First-principles data

When the reaction O-H* + Hf(NEtMe)4 → O-Hf(NEtMe)3* + HNEtMe (Hf(NEtMe)4 = tetrakis(ethylmethylamido)hafnium) at a full inhibitor layer of bis(dimethylamino)dimethylsilane (bound by SiMe2(NMe2)2 + H* → SiC4H12N* + C2H7N; 1.7 per nm²) on a-HfO<sub>2</sub> with an OH site density of 6.7 sites/nm² (1.19 nm² periodic slab model) is calculated with ωB97M-V//r²SCAN+rVV10 (remark: not checked against measurements; a surface atom is drawn up, over an unknown barrier; an unconfirmed saddle; one patch of a glass that a learned potential made), the transition-state energy (relative to the separated reactants) is 0.60 eV and the shift of the transition-state energy by the inhibitor (inhibited less uninhibited surface, each at its best site) is 2.85 eV.